DFT results

We ran GGA-PBE on Mg2CdCo3O6 (space group R3) (remark: not the ground state) and found that its net spin moment is 0.75 μ_B/atom.

When cubic perovskite F3KNi (uniaxial strain ∥ [110]: +1.2%) is calculated with PBE+U, the net spin moment is 0.00 μ_B/atom.